Simulation summary

| Compound | Symmetry | Case | observed | Theory | Remark | Result |
|---|---|---|---|---|---|---|
| wurtzite AlSb | P63mc | - | AlSb (F-43m): shear modulus 32.5 GPa (isotropic average), Young's modulus 83 GPa (polycrystal, 298 K) | DFT (r2SCAN) | - | modulus of elasticity in shear 32 GPa; Young's modulus 80 GPa |
| ScGaS3 | Pnma | (001) surface | - | r2SCAN+rVV10 | - | surface energy per unit area 0.37 J m⁻² |
| BaSr3Te2Se2 | P4/nmm | - | - | r2SCAN+rVV10 | - | modulus of elasticity in shear 25 GPa; Young's modulus 61 GPa |
| vanadia (V2O5) | #151 | - | V2O5 (Pmmn): bulk modulus 50 GPa | DFT (r2SCAN) | - | K0 57 GPa |
| Nb8Mo2Co2Pt3 | #6 | - | - | DFT (r2SCAN) | - | max. atomic moment 1.65 μB; μ0M 0.00 T; absolute spin polarisation at the Fermi level 0.00 %; energy gain of the FM state over the most stable alternative spin configuration -12 meV per magnetic atom |
| SrCaMgTeO6(10-1) surface | #7 | - | - | DFT (r2SCAN) | - | surface energy per unit area 1.44 J m⁻² |
| HfTa3C4(100) surface | #221 | - | - | DFT (r2SCAN) | on the TaC side of (100), N next to Ta, H to C | adsorption energy ΔE_ads of NH3 dissociated into neighboring fragments, calculated with r2SCAN -0.16 eV |
| K3LiSi4 | Pnma | - | - | DFT (r2SCAN) | - | formation energy -0.16 eV atom⁻¹ |
| K2Ba10Sb(BO3)6I | #140 | H interstitial defect (H_i) | - | r2SCAN, against HSE06's band edges | - | defect formation energy of the +1 hydrogen interstitial at the valence band edge with respect to gaseous H2 0.95 eV |
| Nb4Sn2C3 | #164 | - | - | r2SCAN+rVV10 | - | mean atomic volume 14.5 A^3/atom |
| RbInO2(10-17) surface | #166 | - | - | DFT (r2SCAN) | - | surface energy per unit area 0.57 J m⁻² |
| Cu2SiS3 | P42/mnm | - | - | DFT (r2SCAN) | - | formation energy -0.53 eV atom⁻¹ |